Compound & Space group & Case & Functional & Remark & Result \\
\hline
tetragonal LaC$_2$(100) & - & 9.7 Å thick layer & DFT (PBEsol) & - & mean distance to the nearest neighbour 1.738 Å; distance between the film's outermost nuclei 7.819 Å; shortest distance between two atoms 1.278 Å \\
monoclinic Ta$_2$PdS$_3$Se$_3$ & Cm & free-standing 2D crystal, 2 ML & PBE+D3(BJ) & - & mean distance to the nearest neighbour 2.455 Å; height between the outermost atoms 9.758 Å; mean spacing of the layers 5.936 Å \\
monoclinic Ni$_3$P$_2$Cl$_2$(010) & C2/m & 6.3 Å thick layer & DFT (PBE) & - & mean distance to the nearest neighbour 2.193 Å; distance between the film's outermost nuclei 6.620 Å; shortest distance between two atoms 2.150 Å \\
rhombohedral NbTaC$_2$(11$\bar{2}$0) & R$\bar{3}$m & 4.8 Å thick layer & DFT (PBE) & - & mean distance to the nearest neighbour 2.176 Å; distance between the film's outermost nuclei 3.184 Å; shortest distance between two atoms 2.117 Å \\
Te-I(10$\bar{1}$1) & - & 8.5 Å thick layer & DFT-LDA & - & mean distance to the nearest neighbour 2.849 Å; distance between the film's outermost nuclei 6.791 Å; shortest distance between two atoms 2.715 Å \\
monoclinic PdPTe(010) & Cm & 7.3 Å thick layer & DFT-LDA & - & mean distance to the nearest neighbour 2.365 Å; distance between the film's outermost nuclei 6.626 Å; shortest distance between two atoms 2.301 Å \\
rhombohedral ZnMgO$_2$(10$\bar{1}$0) & R$\bar{3}$m & 5.3 Å thick layer & DFT (PBE) & - & mean distance to the nearest neighbour 1.930 Å; distance between the film's outermost nuclei 5.817 Å; shortest distance between two atoms 1.772 Å \\
orthorhombic SiC(100) & Pmma & 6.0 Å thick layer & r2SCAN meta-GGA & - & mean distance to the nearest neighbour 1.743 Å; distance between the film's outermost nuclei 4.628 Å; shortest distance between two atoms 1.576 Å \\
orthorhombic Al$_2$Ga$_2$InAs$_5$(010) & Imm2 & 6.1 Å thick layer & DFT-LDA & - & mean distance to the nearest neighbour 2.456 Å; distance between the film's outermost nuclei 4.684 Å; shortest distance between two atoms 2.424 Å \\
trigonal Co$_2$NiGe$_2$(11$\bar{2}$0) & P3m1 & 7.7 Å thick layer & DFT-LDA & - & mean distance to the nearest neighbour 2.314 Å; distance between the film's outermost nuclei 5.991 Å; shortest distance between two atoms 2.208 Å \\
rhombohedral B$_2$NP(11$\bar{2}$0) & R3m & 8.7 Å thick layer & DFT (PBE) & - & mean distance to the nearest neighbour 1.638 Å; distance between the film's outermost nuclei 8.145 Å; shortest distance between two atoms 1.487 Å \\
orthorhombic Ni$_2$GeSi(010) & Pmn2$_1$ & 5.3 Å thick layer & DFT (PBE) & - & mean distance to the nearest neighbour 2.346 Å; distance between the film's outermost nuclei 4.567 Å; shortest distance between two atoms 2.287 Å \\
monoclinic SiGe$_2$N$_4$(010) & P2$_1$/m & 4.5 Å thick layer & DFT (PBEsol) & - & mean distance to the nearest neighbour 1.745 Å; distance between the film's outermost nuclei 3.763 Å; shortest distance between two atoms 1.630 Å \\
VO$_2$(R) & - & (100) slab, 4.6 Å thick layer & DFT (PBEsol) & - & mean distance to the nearest neighbour 1.790 Å; distance between the film's outermost nuclei 4.144 Å; shortest distance between two atoms 1.787 Å \\
orthorhombic MgSiN$_2$(010) & Pna2$_1$ & 16.2 Å thick layer & DFT (PBE) & - & mean distance to the nearest neighbour 1.815 Å; distance between the film's outermost nuclei 15.01 Å; shortest distance between two atoms 1.647 Å \\
rhombohedral AgAuI$_2$(11$\bar{2}$0) & R3m & 6.8 Å thick layer & DFT (PBEsol) & doubtful: the cells may differ in a second way, such as a distortion that only some of them made, so their differences needn't come from the stated change & mean distance to the nearest neighbour 2.644 Å; distance between the film's outermost nuclei 5.187 Å; shortest distance between two atoms 2.594 Å \\